Calculated properties

the magnesium scandium tantalum nitride MgSc2Ta3N6 (space group C2/m) was studied in r²SCAN, where its V_zz at the Mg nucleus equals -0.59 ×10²¹ V/m², its η_Q(Mg) equals 0.03, its unsigned quadrupole coupling constant (QCC) of Mg equals 2.83 MHz, its highest Mg NQR frequency equals 0.849 MHz, its V_zz at the Sc nucleus equals 0.54 ×10²¹ V/m² and its η_Q(Sc) equals 0.33.
the lithium oxide Li2O (space group Fm-3m) was studied in r²SCAN, where its O 2p orbital occupancy per atom equals 5.5 and its normalized first moment of the occupied O 2p projected density of states about the VBM equals -1.17 eV.
Within r²SCAN, intermetallic Cu4Zn5 (space group I4/mmm) is found to have an avg. Bader charge (Cu) of -0.12 e and an avg. Bader charge (Zn) of 0.09 e.
the lithium lead tantalum oxide Li2PbTa2O7 (space group I4/mmm) was studied in r²SCAN, where its V_zz at the Li nucleus equals 0.23 ×10²¹ V/m², its η_Q(Li) equals 0.00, its unsigned quadrupole coupling constant (QCC) of Li equals 0.222 MHz, its highest Li NQR frequency equals 0.111 MHz, its V_zz at the Pb nucleus equals 5.01 ×10²¹ V/m² and its η_Q(Pb) equals 0.00.